First-principles data

| Compound | Space group | Case | Theory | Result |
|---|---|---|---|---|
| ZrZnSb2 | Pmmn | (001) surface | r2SCAN | work function φ 4.88 eV |
| orthorhombic Ca4Hf3O10 | Pbca, No. 61 | - | HSE06 | magnetic moment per atom 0.00 Bohr magnetons per atom |
| M'-YTaO4 | P2/c, No. 13 | - | r2SCAN | static ε_r 15.9 |
| CaZnF4 | I41/a | (001) surface | r2SCAN | ionization potential (IP) 8.61 eV |
| trigonal Al3GeSe2 | P3m1, No. 156 | - | r2SCAN | calculated band gap 0.00 eV |
| orthorhombic CaScBO4 | Pnma, No. 62 | - | HSE06 | calculated smallest direct band-gap energy E_g,dir 6.23 eV |
| CaMgCl4 | P2/m | - | r2SCAN+rVV10 | magnetic moment per atom 0.00 Bohr magnetons per atom |
| rhombohedral Sn3Sb2Te3 | R3m, No. 160 | - | r2SCAN+rVV10 | heat of formation -0.20 eV/atom |
| cubic BaPtBi | P213, No. 198 | - | r2SCAN | modulus of elasticity in shear 12 GPa; modulus of elasticity in tension 34 GPa |
| orthorhombic Ag2Ni2Mo3O12 | P212121, No. 19 | - | r2SCAN+U | incompressibility 63 GPa |
| tetragonal Pb2Bi2Cu2O4TeSe | P4/nmm, No. 129 | (001) facet | r2SCAN+rVV10 | surface formation energy 0.21 J/m2 |
| BiRhTi4Sn14O40 | P-1 | - | r2SCANh | calculated E_g (with SOC) 1.87 eV; calculated density 6.67 g/cm³; energy above the convex hull of competing phases 36 meV atom⁻¹ |
| monoclinic Zn19Hf20N40 | Cm, No. 8 | (010) facet | r2SCAN | surface formation energy 1.71 J/m2 |
| cubic Ta31CuC32 | Pm-3m, No. 221 | no spin | r2SCAN | heat of formation -0.62 eV/atom |
| rhombohedral Th5N6F2 | R-3m, No. 166 | - | r2SCAN | volume per atom 16.4 Å3/atom |
| tetragonal LaCuAl3 | P4/nmm, No. 129 | (001) facet | r2SCAN | surface formation energy 0.61 J/m2 |
| rhombohedral Ni6IrAl6Si2 | R3m, No. 160 | He interstitial (He_i) | r2SCAN | binding energy E_b of one inserted He atom -1.60 eV; excess volume of the cell with one added He atom over the pristine cell 3.7 Å3; net cell magnetic moment change ΔM for one added He atom 0.00 μB |
| Ta2W9N18 | P-62m | - | r2SCAN | magnetic moment per atom 0.00 Bohr magnetons per atom |
| monoclinic B2Po2O7 | C2/m, No. 12 | - | PBEsol | calculated density 7.37 g/cm³; energy above the convex hull of competing phases 143 meV atom⁻¹ |
| trigonal LiGaTe2 | P3m1, No. 156 | - | r2SCAN+rVV10 | volume per atom 28.8 Å3/atom |
| orthorhombic La4AsN3 | Pmmn, No. 59 | - | r2SCAN | volume per atom 21.8 Å3/atom |
| tetragonal ThSnN | P4/nmm, No. 129 | - | r2SCAN | heat of formation -1.36 eV/atom |
| trigonal AlVO4 | P3121, No. 152 | - | r2SCAN | modulus of elasticity in shear 17 GPa; modulus of elasticity in tension 36 GPa |
| monoclinic GaCr2RhO6 | C2/c, No. 15 | - | HSE06 | maximum local magnetic moment 2.43 μB; volume magnetization μ_0M 0.00 T; FM stabilisation energy against the most favourable competing order -39 meV per magnetic atom |